We ran r2SCAN meta-GGA on rhombohedral ZrV(PO4)3 [R3c] and found that its main component Vzz of the EFG tensor at Zr is 6.78 ×10²¹ V/m², its Zr quadrupolar asymmetry parameter ηQ is 0.00, its modulus of the zirconium nuclear quadrupole coupling e²Qq/h is 28.9 MHz, its Zr NQR frequency ν_NQR (highest line) is 8.66 MHz, its main component Vzz of the EFG tensor at V is 0.152 ×10²¹ V/m² and its V quadrupolar asymmetry parameter ηQ is 0.00.
We ran r2SCAN+rVV10 on monoclinic C14H12O4S [Cc] and found that its main component Vzz of the EFG tensor at S is 8.65 ×10²¹ V/m², its S quadrupolar asymmetry parameter ηQ is 0.15, its modulus of the sulfur nuclear quadrupole coupling e²Qq/h is 14.5 MHz and its S NQR frequency ν_NQR (highest line) is 7.28 MHz.
We ran r2SCAN meta-GGA on trigonal Ba3Sc2UO9 [P-3m1] and found that its main component Vzz of the EFG tensor at Sc is 0.36 ×10²¹ V/m², its Sc quadrupolar asymmetry parameter ηQ is 0.00, its modulus of the scandium nuclear quadrupole coupling e²Qq/h is 1.93 MHz, its Sc NQR frequency ν_NQR (highest line) is 0.414 MHz, its main component Vzz of the EFG tensor at U is -2.40 ×10²¹ V/m² and its U quadrupolar asymmetry parameter ηQ is 0.00.
We ran r2SCAN meta-GGA on TiRhIn [P-62m] and found that its main component Vzz of the EFG tensor at Ti is 1.17 ×10²¹ V/m², its Ti quadrupolar asymmetry parameter ηQ is 0.97, its modulus of the titanium nuclear quadrupole coupling e²Qq/h is 6.98 MHz, its Ti NQR frequency ν_NQR (highest line) is 1.34 MHz, its main component Vzz of the EFG tensor at In is 12.8 ×10²¹ V/m² and its In quadrupolar asymmetry parameter ηQ is 0.37.
When tetragonal Rb2TcCl5F [I4mm] is calculated with r2SCAN+rVV10, the main component Vzz of the EFG tensor at Rb is 1.43 ×10²¹ V/m², the Rb quadrupolar asymmetry parameter ηQ is 0.03, the modulus of the rubidium nuclear quadrupole coupling e²Qq/h is 4.62 MHz, the Rb NQR frequency ν_NQR (highest line) is 2.31 MHz, the main component Vzz of the EFG tensor at Tc is -4.60 ×10²¹ V/m² and the Tc quadrupolar asymmetry parameter ηQ is 0.00.
We ran r2SCAN meta-GGA on Ca2NiIr3Si4 [P-4m2] and found that its main component Vzz of the EFG tensor at Ca is 1.70 ×10²¹ V/m², its Ca quadrupolar asymmetry parameter ηQ is 0.20, its modulus of the calcium nuclear quadrupole coupling e²Qq/h is 1.68 MHz, its Ca NQR frequency ν_NQR (highest line) is 0.358 MHz, its main component Vzz of the EFG tensor at Ni is -0.77 ×10²¹ V/m² and its Ni quadrupolar asymmetry parameter ηQ is 0.00.
When rhombohedral Cs4NaPa3Se8 [R-3m] is calculated with r2SCAN+rVV10, the main component Vzz of the EFG tensor at Na is 0.24 ×10²¹ V/m², the Na quadrupolar asymmetry parameter ηQ is 0.20, the modulus of the sodium nuclear quadrupole coupling e²Qq/h is 0.605 MHz and the Na NQR frequency ν_NQR (highest line) is 0.304 MHz.
We ran r2SCAN meta-GGA on trigonal Ti4CP2N [P-3m1] and found that its main component Vzz of the EFG tensor at C is 0.29 ×10²¹ V/m², its C quadrupolar asymmetry parameter ηQ is 0.00, its main component Vzz of the EFG tensor at P is -2.75 ×10²¹ V/m², its P quadrupolar asymmetry parameter ηQ is 0.00, its main component Vzz of the EFG tensor at N is -0.07 ×10²¹ V/m² and its N quadrupolar asymmetry parameter ηQ is 0.00.